Simulation summary

Calculations on a neutral Hf-on-Pt antisite (site 1 of 2) in HfPt4Se10 [P-3m1] (45-atom cell) with rVV10 yield an average DOS within approximately ±0.4 eV of the Fermi level of 0.265 states/eV per atom. With TM, we obtain for Hg replacing Al (HgAl) in Al2Au8Mg [P-1] (1 in 6) an average DOS within approximately ±0.4 eV of the Fermi level of 0.256 states/eV per atom. Calculations on Ti3SnC [Pm-3m] with DFT-LDA yield an average DOS within approximately ±0.4 eV of the Fermi level of 1.099 states/eV per atom. Calculations on Nb replacing Hf (NbHf) in Al5IrHf [P4/mmm] (1 in 4) with GGA-PBEsol yield an average DOS within approximately ±0.4 eV of the Fermi level of 0.378 states/eV per atom. Calculations on neutral antisite La on the Rh sublattice (LaRh) in Cu4Rh2La [I4/mmm] (28-atom cell) with HSE12 yield an average DOS within approximately ±0.4 eV of the Fermi level of 0.433 states/eV per atom. With r²SCAN, we obtain for Cu substituting for Mg in MgTiZn [P4/nmm] (1 in 8) an average DOS within approximately ±0.4 eV of the Fermi level of 0.620 states/eV per atom. Calculations on Nb2ScBa3O9 [P-3m1] with r²SCAN yield an average DOS within approximately ±0.4 eV of the Fermi level of 0.214 states/eV per atom. With r2SCAN+D3(BJ)-ATM, we obtain for Zn3Zr12Hf [P4/mmm] an average DOS within approximately ±0.4 eV of the Fermi level of 0.961 states/eV per atom. Calculations on NaCl-type UAs with DFT-LDA yield an average DOS within approximately ±0.4 eV of the Fermi level of 3.046 states/eV per atom, a spin polarization ratio near the Fermi energy of 69.27 % and a largest on-site spin moment of 1.746 μ_B. Experiment gives UAs (Fm-3m) an ordered moment of 1.93 μB (rock-salt, for U, neutron scattering). Calculations on a neutral missing Ti atom (VTi) (next to 8 Mo and 6 Ti) in CuMo2Ti3 [P4/mmm] (24-atom cell) with r²SCAN yield an average DOS within approximately ±0.4 eV of the Fermi level of 1.114 states/eV per atom. With GGA-PBEsol, we obtain for Zr replacing U (ZrU) in USb [Fm-3m] (1 in 16) an average DOS within approximately ±0.4 eV of the Fermi level of 3.135 states/eV per atom, a spin polarization ratio near the Fermi energy of 81.24 %, a total spin moment m_s of the cell of 38.74 μ_B and a largest on-site spin moment of 2.240 μ_B. With optB88-vdW, we obtain for RuNb4 [P-1] an average DOS within approximately ±0.4 eV of the Fermi level of 0.811 states/eV per atom.